Calculated properties

Formula & Space group & System & Method & Remark & Result \\
\hline
(100)-oriented TiRuO4 surface & Cmmm, no. 65 & slab thickness = 6.4 Å & PBEsol & - & E_surf 0.93 J m-2 \\
ordered Ta0.5Nb0.5N & C2, no. 5 & - & LAK & doubtful: it includes the strain energy of another functional's geometry & formation enthalpy -1.23 eV atom⁻¹ \\